Compound, Space group, Theory, Remark, Result
lithium beryllium aluminum telluride (LiBe2AlTe4), "I-42m, #121", r2SCAN+rVV10, -, average partial charge on lithium by Bader partitioning 0.86 e; average partial charge on beryllium by Bader partitioning 1.55 e; average partial charge on aluminum by Bader partitioning 2.01 e; average partial charge on tellurium by Bader partitioning -1.49 e
Y3Ag2Sn, Cmmm, DFT-r2SCAN, -, Y 4d PDOS per atom integrated over occupied states 2.1; E_F-referenced center of mass of the occupied Y 4d partial DOS -2.03 eV; Ag 4d PDOS per atom integrated over occupied states 9.7; E_F-referenced center of mass of the occupied Ag 4d partial DOS -5.14 eV; Sn 5s PDOS per atom integrated over occupied states 1.4; E_F-referenced center of mass of the occupied Sn 5s partial DOS -7.78 eV
Mg2CoGa intermetallic, "P6_3/mmc, #194", DFT-r2SCAN, -, average partial charge on magnesium by Bader partitioning 1.47 e; average partial charge on cobalt by Bader partitioning -2.07 e; average partial charge on gallium by Bader partitioning -0.86 e
lithium technetium bromide (LiTc2Br8), "P1, #1", r2SCAN+rVV10 shifted to the HSE06 gap, -, "static refractive index n(0) 2.54; high-frequency dielectric constant 6.46; refractive index at 589 nm 2.47; zero-frequency electronic birefringence Δn(0) 0.589; Δn at 589 nm 0.887; E_onset (direct absorption, α = 1/μm) 1.22 eV"
CaCu4P2, P42/mnm, DFT-r2SCAN, -, interband part of Im ε(ω) at a photon energy of 0.5 eV 11; interband part of Im ε(ω) at a photon energy of 0.75 eV 7.8; interband part of Im ε(ω) at a photon energy of 1 eV 13; interband part of Im ε(ω) at a photon energy of 1.25 eV 22; interband part of Im ε(ω) at a photon energy of 1.5 eV 16; interband part of Im ε(ω) at a photon energy of 2 eV 16
Sc9In2Al, P4/mmm, DFT-r2SCAN, -, elastic shear modulus 43.9 GPa; E-modulus 108 GPa; lateral contraction ratio ν 0.23; D_calc 4.02 g cm⁻³; hydrostatic bulk modulus 66.0 GPa; universal anisotropy factor A_U 0.19
KLiSn, I4/mmm, DFT-r2SCAN, -, enthalpy of formation -0.35 eV/atom
Sc6GaAs2S3, "C2/m, #12", DFT-r2SCAN, "metallic, and in good metals electrons carry most of the heat", Pugh ratio (K/G) 1.55; speed of sound (longitudinal) 6.33 km/s; transverse wave speed c_T 3.73 km/s; average sound velocity 4.13 km/s; θ_D 459 K; minimum lattice contribution to the thermal conductivity 1.1 W m⁻¹ K⁻¹